Calculated properties

BaPt₂In₉ (P6/mmm) / r2SCAN / formation energy from the elements -0.4 eV atom⁻¹
Cs₂SbAs₂ (Fmmm) / r2SCAN+rVV10 / energy above hull (E_hull) 16 meV/atom / atomization energy per atom 2.65 eV atom⁻¹ / mass per unit volume 4.28 g cm⁻³ / ΔHf (incl. SOC) -0.553 eV atom⁻¹
Rb₃PbMn₂F₉ (P3̄m1) / r2SCAN+U shifted to the HSE06 gap / n(E ⊥ c) at 589 nm 1.58 / refractive index at 589 nm for light polarized along c 1.59
Sc₆Ge₂P₃Se (C2/m) / r2SCAN / ε″ (interband, 0.5 eV) 35 / ε″ (interband, 0.75 eV) 22 / ε″ (interband, 1 eV) 17 / ε″ (interband, 1.25 eV) 12 / ε″ (interband, 1.5 eV) 11 / ε″ (interband, 2 eV) 12